1. pyrophanite (MnTiO3), (0001) surface plane, sites: 1: RPA, on RPBE's structures H adsorption energy (RPA) 1.65 eV
2. Zr5C3N2 (0001) surface in R-3m, sites: 1: RPA, on RPBE's structures H adsorption energy (RPA) -2.30 eV
3. intermetallic HfZn (100) surface in Pm-3m, sites: 1: RPA, on RPBE's structures H adsorption energy (RPA) -0.97 eV
4. CuSb in P63/mmc, (10-10) surface, sites: 1: RPA, on RPBE's structures H adsorption energy (RPA) 0.63 eV
5. Sm3Ru2Ge4 (samarium ruthenium germanide) in C2/m, (001) surface plane: RPA, on RPBE's structures H adsorption energy (RPA) -0.64 eV
6. intermetallic ZrPd8 (110) surface in I4/mmm: RPA, on RPBE's structures H adsorption energy (RPA) -0.41 eV, ΔE_ads of CO at the RPA level -1.23 eV, RPA adsorption energy of H relative to that of CO 0.83 eV
7. cubic VC (100) surface, sites: 1: RPA, on RPBE's structures H adsorption energy (RPA) 0.37 eV, N adsorption energy (RPA) 0.45 eV, hydrogen adsorption energy minus nitrogen adsorption energy within the random-phase approximation (RPA) -0.08 eV
8. Sc2ZnGe2 (scandium zinc germanide) in P4/mbm, (100) surface plane, sites: 1: RPA, on RPBE's structures H adsorption energy (RPA) -0.51 eV, ΔE_ads of CO at the RPA level -0.70 eV, RPA adsorption energy of H relative to that of CO 0.19 eV